KS$_{2}$Sm(10$\bar{1}$1) surface (space group R$\bar{3}$m, No. 166), top layer a half layer of K, then S, from the bulk band edges by HSE06 (remark: 4f levels left out) -> conduction band minimum below the vacuum level 2.06 eV
rock salt FNa, F diffusion via vacancies, charge state +1 by RPA+ on r2SCAN's orbitals -> E$_{mig}$ for a single NN jump of 3.25 Å 0.87 eV
Sr$_{2}$Co$_{0.5}$Ca$_{0.5}$WO$_{6}$ (space group P$\bar{1}$, No. 2), random mixed crystal by r2SCAN+U -> enthalpy of formation -2.83 eV per atom
Nb$_{3}$O$_{24}$Sc$_{11}$ (space group P1, No. 1), Zr dopant on a Sc site (ZrSc), Wyckoff site 1a, (x, y, z) = (0.51, 0.51, 0.5), atomic chemical potentials minimizing the defect formation energy by r2SCAN with HSE06 band edges (remark: further charges may be stable) -> defect formation energy E^f for a mid-gap Fermi level -1.58 eV